Calculated properties

At the DD-PBE0 on HSE06 geometries level, C on O's site next to Ti on Hf's site in monoclinic HfO2 (space group P21/c) (charge +1, spin 1/2, on the O site with 3 Hf at a mean 2.08 Å, about C1 symmetry, nucleus: Hf with 6 O at 2.04 to 2.24 Å and 1 C at 2.36 Å, 2.36 Å from the atom with the most spin) (remark: hardly checked against measurements for such a metal; this charge is never the stable one; the isotropic part lacks core polarization) shows an A<sub>iso</sub>(¹⁷⁷Hf) of 14.0 MHz and a ¹⁷⁷Hf anisotropic hyperfine parameter b (A∥ = a + 2b) of 2.09 MHz.